Relaxed structures from a DFT study of the aqueous cleavage of the Si-O bond of Si(OH)3-OB(OH)2 (a cluster model of borosilicate glass) by H2PO4⁻; 3 further explicit waters

They can include metastable forms and fragments. Learned potentials proposed many of the starting structures.

The reactants' complex (1 B, 13 H, 13 O, 1 P and 1 Si atoms, charge -1, singlet), relaxed in B3LYP-D4 in a continuum of water:
29
pbc="F F F"
O 0.825 1.953 -0.773
B 0.562 2.655 0.369
O 0.423 4.019 0.308
O 0.409 2.088 1.61
Si 0.208 0.663 2.375
O 0.213 1.049 3.957
O 1.451 -0.349 2.036
O -1.226 -0.016 1.992
O 1.274 -0.687 -0.562
P 0.189 -1.614 -1.086
O 0.257 -3.017 -0.355
O -1.233 -1.035 -0.593
O 0.173 -1.853 -2.565
O 0.864 -3.063 2.207
O -1.106 -0.148 -4.224
O -1.743 1.18 -1.918
H 0.998 0.977 -0.678
H 0.558 4.371 -0.585
H 0.049 0.356 4.614
H 1.528 -0.539 1.053
H -1.304 -0.435 1.104
H -0.445 0.285 -4.785
H -1.494 -0.186 -1.082
H 1.105 -2.12 2.352
H 0.465 -3.013 0.632
H -0.593 -0.793 -3.668
H 0.078 -3.21 2.755
H -1.559 0.833 -2.827
H -0.925 1.65 -1.665

The products' complex (1 B, 13 H, 13 O, 1 P and 1 Si atoms, charge -1, singlet), relaxed in B3LYP-D4 in a continuum of water:
29
pbc="F F F"
O 2.355 0.54 2.364
B 1.653 1.144 1.331
O 2.33 1.554 0.225
O 0.302 1.257 1.536
Si -1.401 -1.53 0.708
O -1.154 -0.931 2.201
O -2.154 -2.951 0.985
O -0.01 -1.67 -0.138
O -3.911 1.289 -0.911
P -2.501 0.812 -0.971
O -2.171 0.414 -2.479
O -1.421 1.728 -0.435
O -2.404 -0.593 -0.191
O 0.777 2.27 -1.827
O 2.117 -2.196 1.387
O 0.351 -0.403 -2.597
H 3.313 0.575 2.226
H 1.774 1.911 -0.516
H -0.605 -0.111 2.204
H -2.436 -3.492 0.232
H 0.807 -1.911 0.385
H -1.229 0.079 -2.604
H -0.266 1.519 0.762
H 0.805 3.125 -2.281
H -0.117 2.196 -1.396
H 2.216 -1.371 1.904
H 1.911 -2.881 2.042
H 0.348 -0.857 -1.724
H 0.72 0.488 -2.422

An intermediate (1 B, 13 H, 13 O, 1 P and 1 Si atoms, charge -1, singlet), relaxed in B3LYP-D4 in a continuum of water:
29
pbc="F F F"
O -3.181 2.725 3.339
B -2.831 2.121 2.143
O -3.781 2.188 1.147
O -1.632 1.507 1.998
Si -0.763 0.783 0.679
O -0.329 -0.552 1.611
O 0.272 2.092 0.587
O -2.108 0.698 -0.302
O 1.138 -0.143 -3.072
P 0.107 -0.719 -2.033
O -1.28 -0.546 -2.563
O 0.317 -0.034 -0.666
O 0.54 -2.228 -1.854
O 0.167 -2.999 0.594
O 2.911 -0.485 0.278
O 3.627 -0.36 -2.341
H -2.477 2.651 4
H -3.433 1.691 0.374
H -0.71 -0.522 2.501
H 0.945 2 -0.103
H -1.992 0.295 -1.193
H 2.119 -0.249 -2.823
H 0.378 -2.59 -0.916
H -0.04 -2.122 1.016
H -0.634 -3.534 0.705
H 3.184 0.282 0.804
H 1.968 -0.317 0.055
H 4.017 -1.207 -2.607
H 3.5 -0.426 -1.358
